With WC, we obtain for a Cd atom occupying a Sb lattice site in tetragonal Sr₂Pd₄P₃Sb (P4̄m2) (1 of 4 replaced) an electronic DOS in a window of about ±0.4 eV centered on the Fermi energy of 0.502 states/eV per atom.
With r2SCAN+SOC, we obtain for an Au atom occupying a Ni lattice site in orthorhombic SrPtNiGa₂ (Cmme) (1 of 6 replaced) an electronic DOS in a window of about ±0.4 eV centered on the Fermi energy of 0.500 states/eV per atom.
With PBEsol, we obtain for Sb substituting for Ge in BaAuAl2Ge (I4mm) (1 in 5) an electronic DOS in a window of about ±0.4 eV centered on the Fermi energy of 0.325 states/eV per atom.
Calculations on a Ce atom occupying a Ta lattice site in hexagonal tantalum diboride (with 25% cerium) with HSEsol+SOC yield an electronic DOS in a window of about ±0.4 eV centered on the Fermi energy of 0.314 states/eV per atom.